Simulation summary

Calculations on the reaction B(C2H5)3(g) → B(C2H5)2* + C2H5* (dissociative adsorption; B(C2H5)2 goes to the In adatom and C2H5 to the In rest atom) at an adatom and the nearest rest atom (bare In and bare In) on clean InN(0001) with a 2×2 In-adatom reconstruction (periodic surface cell, 1.30 nm²) with RPBE//r2SCAN+rVV10 (remark: not checked against measurements; its electronic state is in doubt) yield an energy change on going from the separated reactants to the product of 1.26 eV.

With optB88-vdW//rev-vdW-DF2, we obtain for the reaction Hf(CH3O)(MeCp)2(NH2)* → Hf(CH3O)(MeCp)2(NH)* + H* on Hf/N-terminated HfN(100) (remark: this method puts whole depositions too far uphill) a ΔrE for separately adsorbed species of -0.08 eV.

Calculations on the etch step (*C)3Si• + ClF3(g) → (*C)3SiF + ClF2(g) (the dangling bond taking F from ClF3) on 4H-SiC(0001), with one H on each top Si atom (0.98 nm² cell) with HSE06-D3(BJ)//r2SCAN+rVV10 with a ωB97M-V cluster correction (remark: not checked against measurements; a structure isn't fully relaxed; on the hexagonally stacked one of this polytype's two terraces) yield a reaction energy ΔEr (free reactants → free products) of -4.72 eV.

Calculations on CH3CH2I* → CH2CH2I* + H* on Mo(110) precovered with 5.3 I/nm² (cell cross-section 1.12 nm^2) with RPBE//rev-vdW-DF2 (remark: not checked against measurements; the layer rearranges into a higher form than its reference, and a lower one may exist) yield a ΔrE for separately adsorbed species of 0.64 eV.

Calculations on the reaction Al(hfac)(CH3)2* → Al(CH3)2* + hfac* on Al/Cu-terminated η2-CuAl(001) (axes b < c < a) (hfac: hexafluoroacetylacetonate) with RPBE//rev-vdW-DF2 (remark: this method puts whole depositions too far uphill) yield a ΔrE for separately adsorbed species of 0.49 eV.

Calculations on the ligand transfer O* + TaF5 → O-TaF4* + F*, which hands F to a top Si atom (originally bonded to 4 O) on amorphous SiO2 with 1.4 free OH groups per square nanometre (1.45 nm^2 surface supercell) with HSE06-D3(BJ)//r2SCAN+rVV10 (remark: not checked against measurements; one patch of a glass that a learned potential made; other bonds change too; the site is in a strained three-membered ring; the surface is metastable, as it has a lower form) yield an energy change from the separated reactants to the product of -2.19 eV.

With r2SCAN+rVV10//rev-vdW-DF2, we obtain for the surface reaction CH2CCHC(CH2)O_ads → CH2C(O)CHCCH_ads + H_ads on RuAl(110), Al/Ru termination (remark: not checked against measurements; the slab's lower magnetic state isn't used) a ΔrE for separately adsorbed species of -0.51 eV.

With rev-vdW-DF2, we obtain for CH3OH* dissociation to CH2OH* + H* on CO/Ru(0001) with 9.8 CO species/nm² (cell cross-section 1.02 nm^2) (remark: not checked against measurements) a ΔrE for separately adsorbed species of 0.18 eV.

Calculations on the elementary step CC(O)O* + * → CO2* + C* on Rh(100) with optB88-vdW//rev-vdW-DF2 (remark: not checked against measurements) yield a ΔrE for separately adsorbed species of -0.84 eV.

With rev-vdW-DF2, we obtain for the elementary step CH3N(CH3)CH2CHN(CH3)CH3* + * → CH3N(CH3)CH2CH* + N(CH3)2* on Al-terminated NiAl(100) (remark: not checked against measurements) a ΔrE for separately adsorbed species of -1.37 eV.

Calculations on the reaction Zr(CH3C(CH2)CH3)CpCl2* → ZrCpCl2* + CH3C(CH2)CH3* on Al-terminated D023-ZrAl3(110) with optB88-vdW//rev-vdW-DF2 (remark: this method puts whole depositions too far uphill; a bond is so stretched that an adsorbate may be little more than its pieces) yield a ΔrE for separately adsorbed species of -0.92 eV.

With RPBE//r2SCAN+rVV10, we obtain for the etch step *OH + *OH → *O + H2O(g) (H2O forming from OH and a neighbouring OH; once the site has reacted with 2 HCl) on unpassivated RuO2(110) surface (1.18 nm^2 surface supercell) (remark: not checked against measurements; its electronic state is in doubt; other bonds change too; r2SCAN+rVV10's magnetism here may be an artefact; the initial surface may have a lower form) an energy change of the step to separated products, at the best site found of 1.07 eV.

Calculations on the dissociation of Si(CH3)3(OC(CH3)(CHC(CH3)(O)))* into acac* and Si(CH3)3* on the Co(0001) surface (acac: acetylacetonate) with RPBE//rev-vdW-DF2 (remark: not checked against measurements) yield a ΔrE for separately adsorbed species of 0.06 eV.

Calculations on the reaction IrO(Cp)* → IrO* + (Cp)* on Ir(100) with optB88-vdW//rev-vdW-DF2 (remark: this method puts whole depositions too far uphill; an adsorbate's ring lies on the surface, and has nearly left its metal) yield a ΔrE for separately adsorbed species of -1.33 eV.

Calculations on the reaction MoP(PF3)* → MoP* + PF3* on Mo/N-terminated β-Mo2N(001) with RPBE//rev-vdW-DF2 (remark: this method puts whole depositions too far uphill) yield a ΔrE for separately adsorbed species of 0.23 eV.

With RPBE//rev-vdW-DF2, we obtain for the reaction SiCl2CH3* → SiClCH3* + Cl* on Si/Ti-terminated C54-TiSi2(131) (axes a < b < c) (remark: not checked against measurements) a ΔrE for separately adsorbed species of -0.47 eV.